DFT results

Ta4Nb4CN3 (P3m1), neutral C interstitial, 48-atom simulation cell
functional: HSE12s
density of states within about 0.4 eV of the Fermi level: 0.366 states/eV per atom

diiron carbide (Fe2C), thin (010)-oriented layer, roughly 10 Å in thickness, outermost Fe sites occupied by Mn
functional: r2SCAN meta-GGA
density of states within about 0.2 eV of the Fermi level: 0.495 states/eV per atom
spin polarisation near the Fermi level: -19.72 %
largest spin moment on one atom: 3.879 μB

PbFI (P4/nmm), freestanding sheet, 1L
functional: HSE06 hybrid DFT
calculated band gap: 3.21 eV

Zn3S2Te (P63mc)
functional: Stillinger-Weber (force field)
shear modulus (Hill average): 36.93 GPa
Young's modulus (Hill average): 99.25 GPa
elastic constant C11: 188.5 GPa
elastic constant C12: 96.92 GPa
elastic constant C13: 69.07 GPa
elastic constant C33: 131.3 GPa

TaVCrC2 (11-20) (R3m), 5.9 Å thick film
functional: DFT (PBEsol)
density of states within about 0.2 eV of the Fermi level: 0.810 states/eV per atom
spin polarisation near the Fermi level: 13.88 %

BaP2O4H4 (Ccce), Cl on the O site, 1/16 substitution
functional: HSE06+D3(BJ)
substitution energy: 3.73 eV

Ca4IrCu (001) (C2/c), 8.0 Å thick film
functional: optB88-vdW
remark: doubtful: it includes the strain energy of another functional's geometry
surface energy: 0.78 J/m²

MgSn2As2, thin (11-20)-oriented layer, around 8 Å in thickness, indices relative to the ordered structure's axes, outermost Sn exchanged for Ge
functional: r2SCAN meta-GGA
ionization potential: 4.83 eV